Simulation summary

tetragonal LaLuAl<sub>2</sub>O<sub>6</sub> (space group I-42m) was studied in DFT (PBE), where its direction-averaged hole mass m<sub>h</sub> (harmonic mean) equals 1.062 m_e.

Within GFN1-xTB (tight binding), rhombohedral B<sub>2</sub>NP (space group R3m) ((0001) in-plane biaxial strain of +1%) is found to have a strain energy of 2.531 meV/atom and an average in-plane stress (tensile positive) of 4.469 GPa.